HSE06 hybrid DFT gives one C atom replacing Si in the vicinity of the SiO₂/4H-SiC(112̄0) interface (at a depth of 2.0 Å in amorphous SiO₂ from interface 2, with 1 C and 3 O nearest neighbors) (remark: one site in one model; shallow levels aren't counted) a stable charge with the Fermi level at the VBM of 4H-SiC of 1 e and a stable charge with the Fermi level at the CBM of 4H-SiC of 0.00 e. TASK gives P substituting for the Si of a Si dangling bond with three C back-bonds near the interface of Al₂O₃ on 4H-SiC(0001) (0.9 Å into the 4H-SiC from its (0001) silicon-face interface with Al₂O₃ (interface 1)) (remark: one site in one model; shallow levels aren't counted) a stable charge with the Fermi level at the VBM of 4H-SiC of 1 e and a stable charge with the Fermi level at the CBM of 4H-SiC of 0.00 e.